Calculated properties

the elementary step CH4* + * → CH3* + H* on Ru(0001) was studied in rev-vdW-DF2 (remark: not checked against measurements), where its reaction energy for separately adsorbed reactants and products equals -0.52 eV.
the elementary step BHOH* + * → BOH* + H* on Mo(110) was studied in rev-vdW-DF2 (remark: not checked against measurements), where its reaction energy for separately adsorbed reactants and products equals -0.16 eV.